We ran r2SCAN with HSE06 band edges on a Sb atom occupying a Mg lattice site (Sb$_{Mg}$) in ordered Mg$_{0.5}$Zn$_{0.5}$O (#26) (ordered alloy) (remark: an unsure finite-size correction) and found that its ZPL position for electron capture by a center of charge +3 is 2.10 eV, its reorganisation energy λ for electron capture by a centre of charge +3 is 1.00 eV, its average vibrational quantum for electron capture by a centre of charge +3 is 56 meV, its Huang–Rhys factor (lower bound) for electron capture in the +3 charge state is 18.0, its classical barrier for electron capture by multiphonon emission at a center of charge +3 is 0.30 eV and its emission FWHM at 300 K for electron capture in charge state +3 is 0.63 eV.

We ran r2SCAN+rVV10 with HSE06 band edges on Nb on Al's site in Al4Sb3As (P-43m) (an ordered alloy) and found that its ZPL position for electron capture by a center of charge +1 is 1.09 eV, its reorganisation energy λ for electron capture by a centre of charge +1 is 0.08 eV and its emission FWHM at 300 K for electron capture in charge state +1 is 0.15 eV.